DFT results

Calculations on an O atom (bonded to 2 In, 1 Ga and 1 Zn; 3.28 Å from the defect) at an O vacancy (charge +2; the missing O was bonded to 1 In, 1 Ga and 2 Zn; nearest metals Zn at 2.2 Å, Ga at 2.3 Å, Zn at 2.4 Å, In at 2.6 Å and Zn at 3.4 Å) in amorphous In-Ga-Zn oxide (In:Ga:Zn = 2:1:3) with HSE06 on r2SCAN geometries (remark: such values missed their lab check; a learned potential made the glass) yield a quadrupole coupling C_Q of ¹⁷O of 2.54 MHz.